Calculations on an additional adsorbed F atom on PtSi(011) (setting b < a < c) with Si termination and a precoverage of 5.7 F per nm² (1.58 nm² surface supercell) with rev-vdW-DF2 (remark: this method missed its lab check on clean surfaces; the surface itself rearranges; the layer rearranges into a lower form than its reference) yield a surface binding energy of the adsorbate, Eb (negative if bound) of -4.65 eV and a change in adsorbate binding energy from the clean surface (positive = weakened, negative = strengthened) of 1.05 eV.
With RPBE//rev-vdW-DF2, we obtain for Rh(MeCp)(chd) adsorbed on Rh(111) precovered with 7.6 CO per nm² (1.57 nm² cell, chd: 1,3-cyclohexadiene) (remark: the same calculation in rev-vdW-DF2 missed its lab check on clean surfaces) a surface binding energy of the adsorbate, Eb (negative if bound) of 0.84 eV and a change in adsorbate binding energy from the clean surface (positive = weakened, negative = strengthened) of 0.33 eV.
Calculations on ZrCl₄ on GaN(0001) with 75% of the top-layer Ga atoms bonded to H (molecular adsorbate, areal density 0.95 nm⁻²) with HSE06-D3//r2SCAN+rVV10 (remark: not checked against measurements; the slab has an unscreened polarization field; a bond of the surface opens) yield an adsorption energy, negative when adsorption is favourable of -2.47 eV.
Calculations on MeOH adsorbed on α-cristobalite SiO2(101) with 4.9 OCH3 per nm² (coverage 0.61 per nm², intact) with r2SCAN+rVV10 (remark: not checked against measurements; distant slab atoms move, so it may depend on the cell's size) yield an adsorption energy, negative when adsorption is favourable of -0.50 eV.
Calculations on AlEt3 adsorbed on Si(111), with one Cl on each top Si atom (molecular adsorbate, areal density 0.87 nm⁻²) with HSE06-D3//r2SCAN+rVV10 (remark: not checked against measurements; counts from the monomer, though the vapour can be largely dimers) yield an adsorption energy, negative when adsorption is favourable of -0.58 eV.
With optB88-vdW//rev-vdW-DF2, we obtain for MoF₅ on Si-terminated Mo₃Si(110) with 17.7 Mo atoms per nm² preadsorbed (1.35 nm² surface supercell) (remark: the same calculation in rev-vdW-DF2 missed its lab check on clean surfaces; an adsorbed state may be short-lived; it may split as it lands) a surface binding energy of the adsorbate, Eb (negative if bound) of -5.84 eV.
Calculations on HCOOH adsorbed at aminated monoclinic HfO₂(001) (bridging NH₂: 3.8 nm⁻², bridging OH: 3.8 nm⁻²) (molecular adsorbate, areal density 0.95 nm⁻²) with RPBE-D3//r2SCAN+rVV10 (remark: not checked against measurements; the surface is metastable, as it has a lower form; at best metastable, as a reacted form is lower in r2SCAN+rVV10) yield an adsorption energy, negative when adsorption is favourable of -0.67 eV.
Calculations on atomic I adsorbed on Al-terminated NiAl(100) with RPBE//rev-vdW-DF2 (remark: the same calculation in rev-vdW-DF2 missed its lab check) yield a surface binding energy of the adsorbate, Eb (negative if bound) of -2.86 eV and an energy of formation from HI(g) and H₂(g) of -1.82 eV.
With rev-vdW-DF2, we obtain for CH₃ adsorbed on Si-terminated tetragonal MoSi₂(112) precovered with 2.4 (CH₃)₃CN per nm² (1.65 nm² surface supercell) (remark: this method missed its lab check on clean surfaces) a surface binding energy of the adsorbate, Eb (negative if bound) of -2.49 eV.
Calculations on CuCl adsorbed on Al/Cu-terminated η2-CuAl(001) (axes b < c < a) with RPBE//rev-vdW-DF2 (remark: the same calculation in rev-vdW-DF2 missed its lab check) yield a surface binding energy of the adsorbate, Eb (negative if bound) of -2.84 eV and a formation energy E_f with respect to solid copper and gaseous HCl and H₂ of -1.21 eV.
With r2SCAN+rVV10//rev-vdW-DF2, we obtain for RuF5 adsorbed on Ru(0001) precovered with 23.6 B per nm² (1.02 nm² cell) (remark: the same calculation in rev-vdW-DF2 missed its lab check on clean surfaces; the surface itself rearranges; the layer rearranges into a higher form than its reference, and a lower one may exist; an adsorbed state may be short-lived; it may split as it lands; the layer has a lower arrangement that the search missed; the search may have missed a lower arrangement of the layer) a surface binding energy of the adsorbate, Eb (negative if bound) of -5.48 eV and a change in adsorbate binding energy from the clean surface (positive = weakened, negative = strengthened) of -0.57 eV.
With rev-vdW-DF2, we obtain for SiH3N(CH3)2 adsorbed on Si-terminated IrSi(011) (axes b < a < c) precovered with 2.5 CH2CHCH2 per nm² (1.57 nm² surface supercell) (remark: this method missed its lab check on clean surfaces; the layer rearranges into a higher form than its reference, and a lower one may exist; it may split as it lands) a surface binding energy of the adsorbate, Eb (negative if bound) of -0.41 eV.
With r2SCAN+rVV10//rev-vdW-DF2, we obtain for SiCl₄ adsorbed on the Co/Si-terminated (100) surface of CoSi at an acetylacetonate precoverage of 2.6 nm⁻² (1.56 nm² cell, acac: acetylacetonate) (remark: the same calculation in rev-vdW-DF2 missed its lab check on clean surfaces; the slab's lower magnetic state isn't used) a surface binding energy of the adsorbate, Eb (negative if bound) of -0.45 eV.
Calculations on TaCl5 adsorbed on Al-terminated Al3Ta(110) precovered with 3.6 CH3CH(CH2)CH3 per nm² (1.4 nm² cell) with r2SCAN+rVV10//rev-vdW-DF2 (remark: the same calculation in rev-vdW-DF2 missed its lab check on clean surfaces; the layer rearranges into a higher form than its reference, and a lower one may exist) yield a surface binding energy of the adsorbate, Eb (negative if bound) of -0.64 eV and a change in adsorbate binding energy from the clean surface (positive = weakened, negative = strengthened) of 1.93 eV.
Calculations on (CH₃)₃CNH₂* on Ir(111) bearing 2.5 pre-adsorbed N,N′-dimethylacetamidinate (Me-amd) ligands per nm² (1.61 nm² cell, Me-amd: N,N'-dimethylacetamidinate) with rev-vdW-DF2 (remark: this method missed its lab check on clean surfaces) yield a surface binding energy of the adsorbate, Eb (negative if bound) of -1.00 eV.
With RPBE//rev-vdW-DF2, we obtain for CH₃CH(CH₃)CH₃ on Al-terminated Ni₂Al₃(101̄1) (remark: the same calculation in rev-vdW-DF2 missed its lab check) a surface binding energy of the adsorbate, Eb (negative if bound) of 0.14 eV and an energy of formation from CH₄(g) and H₂(g) of 2.51 eV.